With HSE06, we obtain for interstitial N near the a-HfO₂/a-InGaZn₄O₇ interface (0.6 Å into the amorphous HfO2 from interface 2, bonded to 3 O at charge +5, bonded to 1 Hf + 1 In + 1 O + 1 Zn at charge -1) (remark: one site in one model; a metastable level; includes a wider rearrangement of the stack; this method missed its lab check) a vertical defect level above the valence band edge of amorphous InGaZn₄O₇, charge state 0 to +1 of 1.01 eV, a reorganization energy in the final charge state, q = 0 → +1 of 1.40 eV and a ΔQ = (Σ mi ΔR_i²)^½ between charge states +1 and 0 of 5.2 amu^½ Å.